Simulation summary

Cr2FePd8 (space group C2/m); r²SCAN; max. atomic-sphere spin moment ms: 3.56 Bohr magnetons
monoclinic TiCo6Zn5 (space group P2/m, no. 10); r²SCAN; max. atomic-sphere spin moment ms: 1.51 Bohr magnetons; energy of the most stable non-altermagnetic spin configuration with respect to the most stable altermagnetic one: -28 meV per magnetic atom
CoCl3F4 (space group P-1); r2SCAN+U+rVV10; max. atomic-sphere spin moment ms: 3.04 Bohr magnetons
triclinic Ni2FeV3(PO4)6 (space group P1, no. 1); r2SCAN+U; max. atomic-sphere spin moment ms: 4.01 Bohr magnetons
VNi4Al3 (space group P4/mmm); r²SCAN; max. atomic-sphere spin moment ms: 0.58 Bohr magnetons
rhombohedral PuGa3; r²SCAN; max. atomic-sphere spin moment ms: 4.95 Bohr magnetons
orthorhombic Fe3Rh13 (space group Amm2, no. 38); r²SCAN; max. atomic-sphere spin moment ms: 3.32 Bohr magnetons
monoclinic AmNbO4 (space group P2/c, no. 13); r²SCAN; max. atomic-sphere spin moment ms: 5.45 Bohr magnetons
orthorhombic Y11Co4Al9 (space group Cmmm, no. 65); r²SCAN; max. atomic-sphere spin moment ms: 1.09 Bohr magnetons; energy of the most stable non-altermagnetic spin configuration with respect to the most stable altermagnetic one: -11 meV per magnetic atom
monoclinic Fe2Ni2Ir5 (space group C2/m, no. 12); r²SCAN; max. atomic-sphere spin moment ms: 3.16 Bohr magnetons
orthorhombic Na2FeO4 (space group Cmcm, no. 63); r2SCAN+U; max. atomic-sphere spin moment ms: 1.40 Bohr magnetons
monoclinic MnVBr4 (space group P2/m, no. 10); r2SCAN+U+rVV10; max. atomic-sphere spin moment ms: 4.54 Bohr magnetons
triclinic Ca3Fe3N5 (space group P-1, no. 2); r²SCAN; max. atomic-sphere spin moment ms: 3.00 Bohr magnetons
monoclinic Fe2V(PO4)3 (space group C2/c, no. 15); r2SCAN+U; max. atomic-sphere spin moment ms: 3.97 Bohr magnetons; average spin splitting in the highest 1 eV of occupied states: 0.014 eV; avg. spin splitting (CBM to CBM + 1 eV): 0.007 eV; energy of the most stable non-altermagnetic spin configuration with respect to the most stable altermagnetic one: 0.4 meV per magnetic atom
rhombohedral Li8NpSe6 (space group R-3, no. 148); r²SCAN; max. atomic-sphere spin moment ms: 3.05 Bohr magnetons
MnPd6Ag5 (space group Cmmm); r²SCAN; max. atomic-sphere spin moment ms: 4.24 Bohr magnetons
orthorhombic V3Ni2Ir3 (space group Immm, no. 71); r²SCAN; max. atomic-sphere spin moment ms: 0.96 Bohr magnetons
monoclinic Rb2CdU2Te6 (space group C2/m, no. 12); r2SCAN+rVV10; max. atomic-sphere spin moment ms: 2.24 Bohr magnetons
Gd2UN4 (space group Pbam); r²SCAN; max. atomic-sphere spin moment ms: 6.88 Bohr magnetons; energy of the most stable non-altermagnetic spin configuration with respect to the most stable altermagnetic one: -3.2 meV per magnetic atom
monoclinic ZrTi2Cu2Zn2 (space group C2/m, no. 12); r²SCAN; max. atomic-sphere spin moment ms: 0.68 Bohr magnetons
trigonal Sr3BiFe2O9 (space group P-3m1, no. 164); r2SCAN+U; max. atomic-sphere spin moment ms: 3.72 Bohr magnetons
orthorhombic V2Pd6Cu (space group Fmmm, no. 69); r²SCAN; max. atomic-sphere spin moment ms: 1.53 Bohr magnetons
orthorhombic AgF3 (space group Pnma, no. 62); r²SCAN; max. atomic-sphere spin moment ms: 0.59 Bohr magnetons; average spin splitting in the highest 1 eV of occupied states: 0.003 eV; avg. spin splitting (CBM to CBM + 1 eV): 0.003 eV; energy of the most stable non-altermagnetic spin configuration with respect to the most stable altermagnetic one: 36 meV per magnetic atom
VIrP (space group Pnma); r²SCAN; max. atomic-sphere spin moment ms: 1.71 Bohr magnetons; energy of the most stable non-altermagnetic spin configuration with respect to the most stable altermagnetic one: -115 meV per magnetic atom